DFT results

Task: estimate the MACE-MPA-0 (machine-learned potential) result for HfGeO4 [P21212, No. 18].
Answer: Voigt–Reuss–Hill shear modulus 79.19 GPa, Young's modulus (Voigt–Reuss–Hill average) 207.9 GPa, νH 0.313, longitudinal wave speed cL in a polycrystal 6.033 km/s, polycrystalline shear wave velocity 3.149 km/s and θD from the mean sound velocity 472.8 K